Calculated properties

| Compound | System | Method | Remark | Tensile (+) or compressive (−) surface stress along the cell's 5.11 Å axis [N/m] | Surface stress σs perpendicular to the 5.11 Å cell vector (negative if compressive) [N/m] | Unsigned shear surface stress along the cell's 5.11 Å side [N/m] |
|---|---|---|---|---|---|---|
| freestanding (001)-oriented monoclinic Hf0.5Zr0.5O2 (P21/c) thin film with a thickness of 6 cation layers | Hf/Zr in alternate layers, double-sided adsorption, 2 HF per side, cell area 27 Å² | r2SCAN+rVV10 | not checked against measurements | -0.40 | 0.25 | 0.60 |